r²SCAN run on Zn3S2Se (P-4m2) finished: median energy of the optical transitions = 6.459 eV
HSE06+BSE run on HfTeF₂ (Pmmn) finished: median energy of the optical transitions = 3.902 eV